Compound; Space group; Case; experiment; Functional; Remark; Electron affinity χ [eV]
rhombohedral WS2; -; freestanding sheet, 5L; -; DFT-HSE06; doubtful; 3.73
Sn2SiGeSe4S4; -; freestanding sheet; -; HSE06@PBE; -; 5.55
HfZrO4; P21/m; (010)-oriented surface, film thickness 5.4 Å; -; DFT-PBEsol; -; 2.33
fluorite CdF2; Fm-3m; (111) surface, 9.3 Å film; CdF2 (fluorite, Fm-3m): electron affinity = 4 eV (single crystal, photoemission yield); revTPSS; -; 4.78